DFT results

crystal & case & functional & remark & energy of the final state relative to the neutral site alone and HF in the gas [eV] \\
\hline
oxygen vacancy near the interface between a HfO2/SiO2 stack and Si0.75Ge0.25(001) strained to the silicon lattice & 2.6 Å into the amorphous SiO2 from interface 1, the upper (001) face of Si0.75Ge0.25 against SiO2, total charge 0, reaction: among the atoms of Si-Si + HF, a step that breaks F-H and forms Hf-O, O-Hf, Si-H and Si-F & HSE06 & one path at one site in one model; not checked against measurements & -3.31 \\